Simulation summary

Bi at the fcc Cu Σ19(331)[1-10] symmetric tilt grain boundary, 1.11 nm² per solute atom by DFT (PBEsol) (remark: only its sign in r2SCAN was checked against measurements) -> Rice-Wang change in the work of separation per solute atom (negative if embrittling) (solute at its most stable site on either fracture surface) -2.06 eV
single C atom on NiSi(111) (Ni/Si termination) with 8.6 preadsorbed CO per nm², 1.16 nm² surface supercell by optB88-vdW//rev-vdW-DF2 (remark: the same calculation in rev-vdW-DF2 missed its lab check on clean surfaces; the surface itself rearranges) -> formation energy (against CH4(g) and H2(g)) 2.03 eV, change in adsorption energy from the clean surface (positive if weaker) 0.07 eV